DFT results

r²SCAN+U+rVV10 run on F5IrTi [P-1] finished: magnetization M = 0.00 μB per atom
DFT (r2SCAN) run on GeZr3 [P4_2/n] finished: magnetization M = 0.00 μB per atom